{"formula": "amorphous Ge32As27Te27S14", "xc": "r2SCAN with HSE06's shift", "remark": "a learned potential made the glass", "n (λ = 1550 nm)": 3.920}